Calculated properties

A K-on-Na substitution (KNa) in NaGaCl4 (P212121, #19) (1 in 4) was studied in HSE06, where its calculated widest band gap in the vicinity of the Fermi level equals 5.954 eV and its calculated energy gap between occupied and unoccupied states equals 5.954 eV.